Compound & Space group & System & Functional & Average volume per atom [Å³ per atom] \\
\hline
MoTiGeC$_{3}$ & P3m1 & biaxially strained by +0.8% in the (0001) plane & DFT-PBEsol & 12.6 \\